DFT results

Q: What does PBE+D3(BJ) give for NaCl-type InAs (001) (8.6 Å thin film)?
A: The electron work function is 4.70 eV.
As measured, InAs (F-43m) has a work function of 4.55 eV (300 K, photoelectric emission).

Q: What does GGA-PBE give for a neutral Se-on-As antisite in Tl3AsSe3 (R3m) (28-atom cell, from the pure elements)?
A: The E_form is 1.09 eV.

Task: estimate the r²SCAN result for a neutral Zn monovacancy in ZnAgPt₂ (Pmmm) (32-atom supercell at +1% (100) epitaxial strain ({100} in tetragonal indexing), pure-element chemical potentials) (remark: doubtful: it includes the strain energy of another functional's geometry).
Answer: E_form 2.40 eV

Task: estimate the GGA-PBE result for SiC (I4̄m2) (+1% biaxial strain in the (001) plane).
Answer: unit-cell edge length a 3.133 Å and length of lattice vector c 4.343 Å

Task: estimate the GGA-PBEsol result for Si₃CGe₂ (100) (I4̄m2) (5.4 Å thin film).
Answer: mean NN distance 2.162 Å, separation of the film's two opposite outermost atomic planes 4.700 Å and min. internuclear distance 1.871 Å

Q: What does optB88-vdW give for Li substituting for Na in ilmenite NaBiO3 (R-3) (1 in 6)?
A: The ΔE_sub is -0.04 eV.

Q: What does GGA-PBEsol give for Zn₂AuPtGe₂ (R3m)?
A: The unit-cell edge length a is 4.208 Å and the length of lattice vector c is 21.02 Å.

Q: What does r²SCAN give for K₄Cs (010) (C2/m) (7.4 Å thin film)?
A: The total DOS at the Fermi energy is 0.787 states/eV per atom.